Simulation summary

Compound	Space group	Case	Functional	Remark	Defect formation enthalpy ΔHf [eV]
SnGa₂La₅	I4/mcm	neutral Ga on the La site (Ga_La) (6-fold site), pure-element reservoirs, 32-atom supercell	r²SCAN	-	0.08
RuY₃O₆	R3̄	neutral Cu interstitial (Cuᵢ), pure-element reservoirs, 40-atom supercell	MACE-MPA-0 (machine-learned potential)	doubtful: it relaxed to a cell whose proportions differ from the given one's by over 8%	2.52
Al₃In₅As₈	Cm	neutral missing As atom (v_As) (site 3 of 8), pure-element reservoirs, 32-atom supercell	LDA	doubtful: it includes the strain energy of another functional's geometry	2.30
Zr8N7	C2/m	neutral N interstitial, 30-atom cell, Zr-rich	PET-OMat-S (machine-learned potential)	-	0.43
Ca3Ir2Ga	R-3c	neutral Ir interstitial, 24-atom cell, from the pure elements	r²SCAN	-	0.06
W₄NbZr	F4̄3m	neutral Nb on the W site (Nb_W), pure-element reservoirs, 24-atom supercell	LDA	doubtful: it includes the strain energy of another functional's geometry	-0.07
TeBr4	C2/c	neutral Br vacancy (2-fold site), 30-atom cell, Te-rich	r2SCAN+rVV10	doubtful: it includes the strain energy of another functional's geometry	1.01
Na2AcSbTe4	P2/m	neutral Te interstitial, 32-atom cell, from the pure elements	r2SCAN+SOC	doubtful: it includes the strain energy of another functional's geometry	0.60
SnMg₄SiO₈	C2/m	neutral O interstitial (Oᵢ), pure-element reservoirs, 28-atom supercell	r2SCAN+rVV10	doubtful: it includes the strain energy of another functional's geometry	1.31
NiTaSi	Pnma	neutral Ni on the Ta site (Ni_Ta), pure-element reservoirs, 24-atom supercell	r2SCAN-L	doubtful: it includes the strain energy of another functional's geometry	1.31
Ga₆P₂AsSb₃	P3m1	neutral Sb on the P site (Sb_P) (site 1 of 2), pure-element reservoirs, 36-atom supercell	HSE06	doubtful: it includes the strain energy of another functional's geometry	0.21
PdRh₂Y₅	Fmmm	neutral Pd on the Rh site (Pd_Rh), pure-element reservoirs, 32-atom supercell	r2SCAN+rVV10	-	0.10
Rb₃PoH	R3̄m	neutral missing H atom (v_H), pure-element reservoirs, 35-atom supercell	LDA	doubtful: it includes the strain energy of another functional's geometry	1.52
Ga2TeS	Cm	neutral Ga-on-S antisite (site 3 of 3), 36-atom cell, from the pure elements	LDA	doubtful: it includes the strain energy of another functional's geometry	3.01
WTaS₄	Pmmn	neutral Ta on the W site (Ta_W), pure-element reservoirs, 24-atom supercell	r2SCAN+D3(BJ)	-	-0.81
Ta2NbN3	Amm2	neutral Nb vacancy, 30-atom cell, from the pure elements	vdW-DF	doubtful: it includes the strain energy of another functional's geometry	2.94
Sc₄P₃Te	P6₃/mmc	neutral Te interstitial (Teᵢ), pure-element reservoirs, 48-atom supercell	PET-MAD-S 1.6 (machine-learned potential)	-	4.69
AlScN₂	Pmm2	neutral missing Al atom (v_Al) (site 1 of 3), pure-element reservoirs, 48-atom supercell	r²SCAN	-	7.57
VMnYSi₂	I4̄m2	neutral missing vanadium atom (Va_V), pure-element reservoirs, 25-atom supercell	r2SCAN+rVV10	doubtful	1.65
Ti2FeRh5B2	P4/mbm	neutral B-on-Fe antisite, 40-atom cell, from the pure elements	PBEsol	-	-0.81
Ga₄InPt₃Ca₂	P4̄m2	neutral missing Ga atom (v_Ga) (site 3 of 3), pure-element reservoirs, 30-atom supercell	PBEsol	-	0.64
SnAl₂Sr₃Ge	Imm2	neutral missing Ge atom (v_Ge), pure-element reservoirs, 35-atom supercell	PBEsol	-	2.51
Ga₇P₃As₂Sb₂	Cm	neutral missing P atom (v_P) (site 2 of 3), pure-element reservoirs, 42-atom supercell	PET-OMat-S+D3(BJ) (machine-learned potential)	-	1.99
AuPt₃La₄	Pmm2	neutral missing La atom (v_La) (next to 4 Au and 3 Pt), pure-element reservoirs, 32-atom supercell	MACE-MPA-0 (machine-learned potential)	-	2.40